Simulation summary

[r²SCAN+rVV10] DyBiSbAsSe6 (P21/m), interstitial O (remark: in a cell of 40 atoms): binding energy of one added O atom = 1.65 eV, volume that one added O atom takes up = 12.5 Å³